Q: What does PBEsol give for monoclinic ordered In$_{0.5}$Al$_{0.5}$S (C2, monoclinic)?
A: The unit cell dimension a is 10.78 Å, the unit cell dimension b is 5.810 Å, the unit cell dimension c is 7.036 Å, the density ρ is 3.347 g/cm³, the mean NN distance is 2.425 Å and the angle β between the conventional lattice vectors a and c is 111.9 degrees.

Q: What does r2SCAN give for Mn substituting for Co in Sc2RuCo (P4/mmm) (1 in 8)?
A: The unit cell dimension a is 3.200 Å, the unit cell dimension c is 6.286 Å, the ⟨d⟩ from the doped site to its 8 NNs is 2.820 Å and the volume change per atom is 3.060 %.

Q: What does HSE06 give for an Au-on-Zr substitution ($\mathrm{Au_{Zr}}$) in reidite (ZrSiO$_4$) (with 25% gold)?
A: The unit cell dimension a is 4.713 Å, the unit cell dimension c is 10.77 Å, the ⟨d⟩ from the doped site to its 8 NNs is 2.291 Å and the volume change per atom is 2.018 %.

Task: estimate the r2SCAN result for an Au-on-Pd substitution ($\mathrm{Au_{Pd}}$) (8-fold site) in tetragonal BaPd$_3$Ga$_4$ intermetallic (P4/mmm, tetragonal) (with 8.33% gold).
Answer: unit cell dimension a 4.404 Å, unit cell dimension c 8.316 Å, ⟨d⟩ from the doped site to its 8 NNs 2.655 Å and volume change per atom 0.839 %

Q: What does PBEsol give for a Re-on-Ni substitution ($\mathrm{Re_{Ni}}$) in rhombohedral nickel oxide (NiO) (R$\bar{3}$m, rhombohedral) (1 out of 14)?
A: The unit cell dimension a is 2.919 Å, the unit cell dimension c is 7.315 Å, the ⟨d⟩ from the doped site to its 6 NNs is 2.041 Å and the volume change per atom is 2.975 %.

Q: What does HSE06 give for Ca substituting for Ga (site 2 of 2) in SrGa4O7 (C2/c) (1 in 8)?
A: The unit cell dimension a is 13.72 Å, the unit cell dimension b is 9.452 Å, the unit cell dimension c is 5.760 Å, the ⟨d⟩ from the doped site to its 4 NNs is 2.206 Å and the volume change per atom is 4.723 %.

Task: estimate the r2SCAN result for tetragonal Mg$_{12}$PtIn$_3$ intermetallic (P4/mmm, tetragonal).
Answer: unit cell dimension a 4.387 Å and unit cell dimension c 17.45 Å

Q: What does r2SCAN give for Zn substituting for Nb (6-fold site) in Nb3Si2 (P4/mbm) (1 in 18)?
A: The unit cell dimension a is 6.733 Å, the unit cell dimension c is 3.497 Å, the ⟨d⟩ from the doped site to its 6 NNs is 2.631 Å and the volume change per atom is -0.178 %.